An atomically thin sheet of AsSeCl in C2/m, monoclinic (2 layers) was studied in PET-OMat-S+D3(BJ) (machine-learned potential), where its energy of cleavage equals 0.28 J/m2.
A sheet of Zr3VTe8 in R-3m (2 layers) was studied in rVV10, where its energy of cleavage equals 0.41 J/m2.
Within rVV10, an atomically thin sheet of germanium phosphide in R$\bar{3}$m, rhombohedral (4 layers) is found to have an energy of cleavage of 0.42 J/m2.
A sheet of TiMoSe4 in Cm (1 layer) was studied in r2SCAN+D3(BJ)-ATM, where its energy of cleavage equals 0.35 J/m2.